Crystal, Space group, Functional, Result
YAlO₃, R3̄c, SCAN, theoretical band gap 5.8 eV
LiIrZn₂, Fm3̄m, MACE-MPA-0 (machine-learned potential), lowest optical phonon at the zone centre (negative if imaginary) 144.9 cm⁻¹